First-principles data

At the DFT (r2SCAN) level, H at the coincidence interface of Mo(110) with Ru(0001) (most stable site, one solute atom per 1.05 nm², matched at 15:16 surface cells, rotated by 24.7°, Ru strained by 3% and 0.9%) (remark: an idealized interface, with no sites tried inside the Ru) shows a shortest H-Ru distance from the solute of 1.87 Å, a shortest H-Mo distance from the solute of 2.02 Å, a q$_{Bader}$ of the H solute of -0.34 e and a Voronoi volume of the H solute of 8.7 Å³.